DFT results

Crystal	Case	Method	Remark	Ionization energy averaged over both surfaces [eV]	Electron affinity averaged over both surfaces [eV]	Calculated bandgap energy (counting any surface states) [eV]
unsupported 6-cation-layer ZrO2 (110) slab cleaved from the tetragonal P42/nmc phase	hkl for a 3.6 × 3.6 × 5.2 Å cell, 1×2 in-plane cell, bare, symmetry enforced	HSE06 on r2SCAN+rVV10 geometries	not checked against measurements; keeps its phase only while its symmetry is held; the k-mesh can miss a band edge	8.73	3.58	5.2